Within DFT-r2SCAN, Sr2LuFeO6 (space group Fm-3m) (-2% biaxial strain in the (001) plane) (remark: not the ground state) is found to have a volume of 12.3 Å³ per atom.